Computed values

Formula & Space group & Case & Functional & Remark & Result & measured \\
\hline
orthorhombic PdPtSn$_{2}$ & Pmn2$_{1}$ & - & revPBE & - & density of states within about 0.2 eV of the Fermi energy 0.280 states/eV per atom & - \\
face-centered cubic rhodium & - & - & GGA-PBEsol & - & density of states within about 0.2 eV of the Fermi energy 1.259 states/eV per atom; mean carrier speed at the Fermi energy 6.247 10⁵ m/s; T$_{m}$ 2220 K & melting point 2239 K (fcc) \\
orthorhombic HfZrTaNb$_{2}$N$_{5}$ & Imm2 & +1.2% shear deformation between [001] and [100] & r²SCAN & - & density of states within about 0.2 eV of the Fermi energy 0.363 states/eV per atom; E$_{strained}$ − E$_{unstrained}$ 1.122 meV/atom; τ 2.565 GPa & - \\
tetragonal Co$_{6}$ZnGeC$_{2}$ & P4/mmm & ε$_{biax}$ = +1.6% in the (001) plane, all other strains zero & r²SCAN & - & density of states within about 0.2 eV of the Fermi energy 0.635 states/eV per atom; E$_{strained}$ − E$_{unstrained}$ 9.006 meV/atom; mean in-plane stress σ$_{∥}$ (positive = tensile) 8.623 GPa & - \\
CdCuO2 & Pmc21 & - & GGA-PBEsol & doubtful & density of states within about 0.2 eV of the Fermi energy 0.205 states/eV per atom; spin polarisation near the Fermi level -2.04 % & - \\
tetragonal LiGaHf$_{2}$O$_{6}$ & P4/mmm & - & GGA-PBE & - & density of states within about 0.2 eV of the Fermi energy 0.572 states/eV per atom & - \\
monoclinic Pt$_{2}$HgCoO$_{4}$ & P2/m & - & r²SCAN & doubtful & density of states within about 0.2 eV of the Fermi energy 0.491 states/eV per atom & - \\
tetragonal TaTiRu$_{2}$ & P4/mmm & +1.5% shear deformation between [110] and [001] & GGA-PBEsol & doubtful & density of states within about 0.2 eV of the Fermi energy 0.854 states/eV per atom & - \\
tetragonal Nb$_{2}$Ti$_{3}$N$_{5}$ & I4/mmm & +3% strain along the [100] axis, no transverse cell relaxation & GGA-PBEsol & - & density of states within about 0.2 eV of the Fermi energy 0.460 states/eV per atom; E$_{strained}$ − E$_{unstrained}$ 14.09 meV/atom; uniaxial stress (tension positive) 14.83 GPa & - \\
hexagonal LaFe$_{3}$Sn$_{2}$ & P6/mmm & biaxially strained by +1.6% in the (0001) plane & GGA-PBE & - & density of states within about 0.2 eV of the Fermi energy 0.997 states/eV per atom; spin polarisation near the Fermi level -19.13 %; max. atomic spin moment m$_{s}$ 2.383 Bohr magnetons; E$_{strained}$ − E$_{unstrained}$ 5.180 meV/atom; mean in-plane stress σ$_{∥}$ (positive = tensile) 2.675 GPa & - \\
HfTaSe$_{4}$ & - & 2D form, under an in-plane biaxial strain of +3% & GGA-PBE & - & density of states within about 0.2 eV of the Fermi energy 0.441 states/eV per atom; E$_{strained}$ − E$_{unstrained}$ 18.15 meV/atom; average in-plane stress (tensile positive) 2.355 N/m & - \\
tetragonal cupric oxide (CuO) & P4$_{2}$/mmc & biaxially strained by -2.25% in the (001) plane & GGA-PBE & - & density of states within about 0.2 eV of the Fermi energy 0.566 states/eV per atom; mean carrier speed at the Fermi energy 2.944 10⁵ m/s; E$_{strained}$ − E$_{unstrained}$ 8.128 meV/atom; mean in-plane stress σ$_{∥}$ (positive = tensile) -4.290 GPa & - \\